{"formula": "the gas-phase reaction AlMe2(OEt) → AlHMe2 + MeCHO", "xc": "transition-state theory on CCSD(T)//PBE0-D3(BJ)", "remark": "not checked against measurements; the saddle lies below the separated products", "log10 of the first-order rate coefficient at the high-pressure limit, in s⁻¹, at 200 °C": -5.4, "log10 of the first-order rate coefficient at the high-pressure limit, in s⁻¹, at 300 °C": -2.1, "log10 of the first-order rate coefficient at the high-pressure limit, in s⁻¹, at 400 °C": 0.2}
{"formula": "gaseous RuF3(OH)⁻", "case": "quartet, anion of: trifluoro(hydroxo)ruthenium", "xc": "ωB97X-D3(BJ)", "q_Hirshfeld(Ru) [e]": 0.48, "lowest net atomic charge on F from Hirshfeld population analysis [e]": -0.40, "Hirshfeld charge of the most positive fluorine atom [e]": -0.37, "hydroxo ligand Hirshfeld charge q(OH) [e]": -0.33, "unpaired spin population on ruthenium from Hirshfeld analysis": 2.47, "minimum Hirshfeld spin population on any F atom": 0.12}
{"formula": "[Ge(C₆H₄O₂)(OH)₃]⁻ + H₂O = [Ge(C₆H₄O₂)(OH)₄]²⁻ + H⁺ (aqueous)", "case": "ligand, in any protonation state: catecholate", "xc": "PBE0-D3(BJ)/SMD//B3LYP-D4 with 12 explicit outer waters", "remark": "the same calculation in ωB97M-V/SMD missed its lab check; the method's mean absolute error on like measurements is 2.2 log units", "pK_a at 25 °C": 7.7}
{"formula": "silicon", "sg": "Fd3̄m, no. 227", "case": "C interstitial at the perfect screw dislocation, Burgers vector 1/2⟨110⟩, line along ⟨110⟩, core structure: glide set, reconstructed with a double period, one defect per 15.4 Å of line", "xc": "DFT (r2SCAN)", "dNN(C) at the dislocation core, q = 0 [Å]": 1.9, "q_Löwdin(C) at the dislocation core, defect charge q = 0 [e]": -0.84, "separation between the most favourable binding site and the centre of the dislocation core in charge state 0 [Å]": 1.0, "Voronoi excess volume, before segregation, of its most favourable core site at charge 0 [%]": 3.2}
{"formula": "O-precovered Ru(0001) (0.25 ML, hcp sites, 2×2)", "case": "surface Ru atom (bonded to O and 9 Ru, and to O of the adsorbate; 1.1 Å below the adsorbate-free surface's top heavy atom; one of 6 alike) beside intact adsorbed RuO4, θ = 0.99 nm⁻²", "xc": "r2SCAN ΔSCF on r2SCAN+rVV10 geometries", "remark": "its lab check passed, but had no case like this; partly dissociated, with a bond stretched by over 18%; at best metastable, as a reacted form is lower", "binding energy of the Ru 3d5/2 photoemission line (zero at the Fermi level, calibrated using one measured line) [eV]": 280.26, "ΔEB(Ru 3d5/2) relative to the substrate line [eV]": 0.26, "Ru 3d5/2 BE shift from the substrate line (initial-state part only) [eV]": 0.31, "relaxation contribution to the Ru 3d5/2 chemical shift with respect to the substrate peak [eV]": -0.05}
{"formula": "reaction O2* → 2 O* on Ir(111) precovered with 1.9 (MeCp) per nm²", "case": "1.61 nm² surface supercell", "xc": "harmonic transition-state theory on optB88-vdW//rev-vdW-DF2", "remark": "the same calculation in rev-vdW-DF2 missed its lab check on clean surfaces' barriers", "decadic logarithm of the forward rate coefficient in s⁻¹ at 200 °C": 12.5, "decadic logarithm of the forward rate coefficient in s⁻¹ at 300 °C": 12.6, "decadic logarithm of the forward rate coefficient in s⁻¹ at 400 °C": 12.7, "log10 of the backward rate constant in site⁻¹ s⁻¹ at 300 °C and unit coverages": -6.9}
{"formula": "NH₂/NH-terminated amorphous Si₃N₄ (4.3 NH₂/nm², 4.3 NH/nm²)", "case": "reaction [C2H2N3]* + Ru(EtCp)2 → EtCp* + [C2H2N3]Ru(EtCp) (Ru(EtCp)2 = bis(ethylcyclopentadienyl)ruthenium) at a full inhibitor layer of 1,2,4-triazole (bound by triazole + NH2* → C2H2N3* + NH3; 3.4 per nm²), less one molecule per cell,, supercell area 1.16 nm², p_gas = 10 Pa", "xc": "transition-state theory on rev-vdW-DF2//r2SCAN+rVV10", "remark": "not checked against measurements; from a constrained structure, not a true saddle; its edge-sharing tetrahedra may be unusually reactive; one patch of a glass that a learned potential made; the slab has a lower form; with estimated vibrations", "log10[k(250 °C)/s⁻¹] for the adsorbed precursor state reacting": -38.1}
{"formula": "an isolated pair of neutral F and Cd atoms", "case": "lowest electronic state found, spin-unrestricted", "xc": "scalar-relativistic r2SCAN", "number of unpaired electrons (nα − nβ) at r = 1.1 Å": 1, "number of unpaired electrons (nα − nβ) at r = 1.2 Å": 1, "number of unpaired electrons (nα − nβ) at r = 1.3 Å": 1, "number of unpaired electrons (nα − nβ) at r = 1.4 Å": 1, "number of unpaired electrons (nα − nβ) at r = 1.5 Å": 1, "number of unpaired electrons (nα − nβ) at r = 1.6 Å": 1}
{"formula": "gas-phase reaction ReO3(OiPr) → ReO3 + OiPr", "xc": "a collision-limit estimate on CCSD(T)//PBE0-D3(BJ)", "remark": "not checked against measurements", "upper limit of log10 k∞ (k∞ in s⁻¹) at 200 °C": -26.7, "upper limit of log10 k∞ (k∞ in s⁻¹) at 300 °C": -18.6, "upper limit of log10 k∞ (k∞ in s⁻¹) at 400 °C": -12.9}
{"formula": "low-density non-crystalline InGaZnO₄ (mass density 4.75 g/cm³)", "case": "O atom (neighbours Ga at 1.82 Å (which has 4 O), Zn at 1.90 Å (4 O), In at 2.10 Å (4 O); 3.04 Å from the defect) at an O vacancy (charge +1; the missing O was bonded to 1 In and 1 Ga; nearest metals Ga at 1.9 Å, In at 1.9 Å, In at 3.2 Å, Zn at 3.5 Å and Zn at 3.9 Å)", "xc": "LAK on r2SCAN geometries", "remark": "a learned potential made the glass; this form is never the stable one in HSE06", "site-projected s spin magnetisation (PAW sphere) [electrons]": 0.004, "p-projected spin density integrated over the atomic PAW sphere [electrons]": 0.071}
{"formula": "the aqueous cleavage of the Si-O bond of Si(OH)2F-OSiH3 (a cluster model of SiO2) by H2O2 (keeping its O-O bond)", "case": "3 further explicit waters, etchant at 1 mol/L, associative path", "xc": "DLPNO-CCSD(T)/CBS//B3LYP-D4 plus ωB97M-V/SMD solvation", "remark": "this method missed its lab check; the change with temperature is unreliable", "log₁₀(k_TST/s⁻¹) per bond (80 °C, [etchant] = 1 M)": -2.3}
{"formula": "gas-phase reaction AlCl(NH₂)⁻ → AlCl⁻ + NH₂", "xc": "ωB97M-V//ωB97X-D3(BJ)", "remark": "not checked against measurements", "energy of dissociation at 0 K [eV]": 4.08}
{"formula": "the aqueous cleavage of the Si-O bond of Si(OH)F2-OSi(OH)3 (a cluster model of SiO2) by F⁻", "case": "3 further explicit waters, etchant at 1 mol/L, associative path", "xc": "ωB97M-V/C-PCM//B3LYP-D4", "remark": "this method missed its lab check", "relative free energy of the product complex (PC) at 25 °C, with the sum of the isolated reactants set to zero [kJ mol⁻¹]": -24.5}
{"formula": "Sc/Si-terminated ScSi(010) surface with a layer of adsorbed NO (lattice parameters c < a < b)", "case": "1.16 nm² surface supercell", "xc": "optB88-vdW//rev-vdW-DF2", "remark": "not checked against measurements; the surface itself rearranges; the program warned about an electronic state", "ΔE_ads per adsorbate (mean, 3.4 nm^-2, negative = exothermic) [eV]": -3.52}
{"formula": "nitrided SiO2 on the polar faces of 4H-SiC", "case": "model's 2 C atoms bonded to three Si and one H in the 4H-SiC in a stack", "xc": "PBEsol on HSE06 geometries", "remark": "atoms' shifts narrowly missed their lab check; one small model of the interface", "mean initial-state C 1s binding-energy shift (relative to the mean line inside the 4H-SiC) [eV]": 0.36, "lowest initial-state C 1s binding-energy shift (relative to the mean line inside the 4H-SiC) [eV]": 0.14, "highest initial-state C 1s binding-energy shift (relative to the mean line inside the 4H-SiC) [eV]": 0.58}
{"formula": "zircon-type hafnium silicate", "case": "O vacancy (V_O), charge -3, spin 1/2, about Cs symmetry, nucleus: O with 1 Si at 1.63 Å and 2 Hf at 2.12 to 2.25 Å, 3.73 Å from the atom with the most spin, mean of 2 alike", "xc": "DD-PBE0 on HSE06 geometries", "remark": "the state is in doubt", "¹⁷O A_iso [MHz]": -6.61, "b(¹⁷O) in A∥ = a + 2b [MHz]": -1.15, "quadrupolar coupling constant χ of oxygen-17 [MHz]": -3.04, "net unpaired spin inside the atomic Voronoi polyhedron [electrons]": 0.021}
{"formula": "the gas-phase reaction Ru(CH2CHCH2)2(cod) → RuH(CH2CHCH2)(cod) + CH2CCH2", "case": "cod: 1,5-cyclooctadiene", "xc": "CCSD(T)//PBE0-D3(BJ)", "remark": "not checked against measurements", "ΔrH(298 K) [kJ mol⁻¹]": 243.8}
{"formula": "polar o-ZrO₂ co-doped with cation-site Sc (6.25%) and anion-site F (3.12%)", "case": "σ = 0, Zr₃₀Sc₂O₆₂F₂ SQS (one configuration), homogeneous P reversal through Pbcm, O anions traversing the metal planes", "xc": "DFT (PBEsol)", "remark": "not checked against measurements", "ferroelectric switching barrier [meV per formula unit]": 127.8, "end-point energy difference of the switching path (final minus initial) at fixed dopant arrangement [meV per formula unit]": 0.0, "Ps = ΔP/2 along the c axis [μC/cm²]": 64.6}
{"formula": "amorphous Si2N2O with 1.7 NH2, 3.4 OH and 3.4 NH per nm²", "case": "Si3H8 adsorbed, 1.18 nm² cell, gas at 10 Pa", "xc": "transition-state theory on optB88-vdW//r2SCAN+rVV10", "remark": "not checked against measurements; one patch of a glass that a learned potential made; the slab has a lower form", "log10 of the equilibrium fractional coverage of the molecular (non-dissociated) precursor state at 250 °C, ignoring its reactions": -7.0}
{"formula": "the gas-phase dissociative ionization e⁻ + Hdmap → dmap + H⁺ + 2 e⁻", "case": "parent molecule: 1-dimethylamino-2-propanol, dmap: 1-dimethylamino-2-propoxyl radical", "xc": "CCSD(T)//ωB97X-D3(BJ)", "thermodynamic energy threshold E_thr at 0 K [eV]": 18.13}
{"formula": "the aqueous cleavage of the Si-N bond of Si(OH)3-NHSiH3 (a cluster model of silicon nitride) by HO2⁻ (keeping its O-O bond)", "case": "3 further explicit waters, etchant at 1 mol/L, associative path", "xc": "PBE0-D3(BJ)/SMD//B3LYP-D4", "remark": "this method missed its lab check; the change with temperature is unreliable; ωB97M-V's Si-N barriers are far below those from measured etch rates", "log₁₀(k_TST/s⁻¹) per bond (80 °C, [etchant] = 1 M)": 4.8}
{"formula": "gaseous c-C4F8", "case": "name: octafluorocyclobutane", "xc": "r2SCAN-D4//ωB97X-D3(BJ)", "adiabatic ionization energy [eV]": 10.78}
{"formula": "gaseous B(SiH3)3", "case": "name: tris(silyl)borane", "xc": "ωB97X-D3(BJ)", "r(B-Si) (center to ligand) [Å]": 1.996, "smallest silicon–boron–silicon angle [°]": 119, "maximum Si-B-Si angle [°]": 122}
{"formula": "the gas-phase reaction SiF3(OiPr) → SiHF3 + Me2CO", "xc": "CCSD(T)//PBE0-D3(BJ)", "remark": "not checked against measurements", "ΔH_rxn at 298 K [kJ mol⁻¹]": 167.6}
{"formula": "bond scission of adsorbed CH₃C(CH₃)NCHCH that gives CH₃CCH₃* and CHCHN* on the Si-terminated (111) surface of NiSi₂", "xc": "rev-vdW-DF2", "remark": "this method missed its lab check", "intrinsic activation energy of the surface step, from the adsorbed reactant [eV]": 0.67}
{"formula": "amorphous phase of In-Ga-Zn-O with 4:1:1 cation stoichiometry", "case": "Zn atom (bonded to 4 O; 3.73 Å from the defect) at an O vacancy (charge 0; the missing O was bonded to 1 In, 1 Ga and 2 Zn; nearest metals Ga at 1.6 Å, In at 1.7 Å, Zn at 2.4 Å, Zn at 2.5 Å and Zn at 3.5 Å)", "xc": "DFT (r2SCAN)", "remark": "such values missed their lab check; a learned potential made the glass; the sign means little, as η is near 1", "C_Q(⁶⁷Zn) [MHz]": 21.3, "EFG asymmetry parameter η": 1}
{"formula": "Mo(NtBu)2(NMe2)2 adsorbed on bare Mo(110)", "case": "molecular adsorption, coverage 0.65 nm⁻²", "xc": "r2SCAN+rVV10", "remark": "at best metastable, as a reacted form is lower in r2SCAN+rVV10", "net Bader charge of the adsorbate [e]": -1.70, "Δφ upon adsorption [eV]": -1.53}
{"formula": "Si dangling bond (back-bonded to two Ge and one O) near the HfO₂/SiO₂/Si₀.₇₅Ge₀.₂₅(001) interface with Si₀.₇₅Ge₀.₂₅ strained to Si", "case": "0.4 Å into the Si0.75Ge0.25 from interface 4, the lower (001) face of Si0.75Ge0.25 against SiO2, total charge 0, reaction: Si-H + NH3 → Si-NH2 + H2", "xc": "hybrid DFT (HSE06)", "remark": "one path at one site in one model; the molecule starts bonded to another atom; not checked against measurements", "EIS − [E(neutral passivated site) + E(NH₃, gas)] [eV]": -1.29}
{"formula": "reaction CoCp2* + H* → Co(Cp)* + CpH* on Al/Co-terminated CoAl(110)", "xc": "RPBE//rev-vdW-DF2", "remark": "this method puts whole depositions too far uphill; the program warned about an electronic state; may include the slab's own magnetism", "energy of reaction with all species adsorbed separately [eV]": -1.30}
{"formula": "aqueous [In(C4H5NO4)(H2O)4]⁺", "case": "capped trigonal prismatic, singlet, ligand bound by 1 amine N and 2 carboxyl O; ligand, in any protonation state: iminodiacetate", "xc": "ωB97M-V/SMD//B3LYP-D4 with no outer waters", "min. Wiberg BO for In–O(carboxyl)": 0.36, "greatest Wiberg BO of any In–O(carboxy) bond": 0.37, "Wiberg bond order of the In–N(amine) bond": 0.31, "lowest In–OH2 Wiberg bond index": 0.26, "largest In–water Wiberg bond order": 0.28}
{"formula": "isolated Cd atom on free-standing Stone-Wales-defected graphene", "case": "adsorbed state, relaxed", "xc": "r2SCAN+rVV10", "remark": "the atom heals the defect", "q_Bader(Cd) [e]": 0.04, "Hirshfeld atomic spin moment, Cd [μ_B]": 0.00, "net spin moment [μ_B]": 0, "minimum Cd–C separation [Å]": 3.47}
{"formula": "hexagonal La2O3", "sg": "P-3m1", "case": "Ti on La's site, in its lowest form at each charge", "xc": "hybrid DFT (HSE06)", "remark": "the supercell may bias an open shell's anisotropy; not checked against measurements", "formation energy shift per percent of tensile biaxial (001) strain, q = +2, at EF = EV [meV/%]": 143, "strain derivative of the defect formation energy for uniaxial stress along [100] (tensile strain positive), charge state +2, EF at the VBM, minimum over defect orientations [meV/%]": -7, "max. dE_f/dε over orientations (uniaxial stress ∥ [100], tensile ε > 0, q = +2, EF = E_VBM) [meV/%]": 40}